{"formula": "(010)-oriented monoclinic manganese gallate surface", "sg": "C2/m", "case": "6.0 Å slab", "xc": "PBEsol+DMFT", "remark": "not the ground state", "largest lasting moment of a d shell in the paramagnet [μB]": 4.853, "largest instantaneous moment of a d shell [μB]": 4.868}